crystal; case; functional; remark; energy relative to its polar form at -2 V/nm [meV per 10-atom cell]; energy relative to its polar form at -1 V/nm [meV per 10-atom cell]; energy relative to its polar form at -0.4 V/nm [meV per 10-atom cell]; energy relative to its polar form at 0 V/nm [meV per 10-atom cell]; energy relative to its polar form at 0.4 V/nm [meV per 10-atom cell]; energy relative to its polar form at 1 V/nm [meV per 10-atom cell]
CuInP2S6-type monolayer of AgBiP2Se6 at the transition state of uniform reversal with its dipole opposite to the polar form's; dipole-up polar phase, field D/ε0 applied out of plane, upward positive, no ionic relaxation; DFT-PBEsol; not checked against measurements; 34.00; 38.22; 40.69; 42.31; 43.90; 46.25